Simulation summary

TaNb3N4 [C2], C2 order with 38% unlike pairs; DFT-PBE; D(E) averaged from about 0.4 eV below to about 0.4 eV above EF: 0.114 states/eV per atom
NbMo5N6 [C2/m], [001] axis strained uniaxially by -3%; DFT-r2SCAN; D(E) averaged from about 0.4 eV below to about 0.4 eV above EF: 0.422 states/eV per atom; E_strained − E_unstrained: 19.75 meV/atom; uniaxial stress (+ tensile, − compressive): -20.93 GPa
Co3Ni4Ge4 [P3m1], -1% biaxial strain in the (11-20) plane; DFT (LDA); D(E) averaged from about 0.4 eV below to about 0.4 eV above EF: 0.829 states/eV per atom
W4GaS8 [F-43m], (001) plane strained biaxially by +1.5%; DFT-r2SCAN (remark: doubtful: the average over energy may be far from the value at the Fermi level itself, and can even change the other way); D(E) averaged from about 0.4 eV below to about 0.4 eV above EF: 0.371 states/eV per atom
Cu5ZnO6 [Amm2]; DFT-PBEsol; D(E) averaged from about 0.4 eV below to about 0.4 eV above EF: 0.546 states/eV per atom
CoNi3Si8 [Pmmm], at 10 GPa; DFT (LDA) (remark: doubtful); D(E) averaged from about 0.4 eV below to about 0.4 eV above EF: 0.149 states/eV per atom
WPbSi2O8 [Pmmm]; DFT-PBE (remark: doubtful); D(E) averaged from about 0.4 eV below to about 0.4 eV above EF: 0.329 states/eV per atom
pyrite-type PdSb2, [110] axis strained uniaxially by -1%; DFT-PBEsol; D(E) averaged from about 0.4 eV below to about 0.4 eV above EF: 0.335 states/eV per atom; E_strained − E_unstrained: 0.580 meV/atom; uniaxial stress (+ tensile, − compressive): -0.781 GPa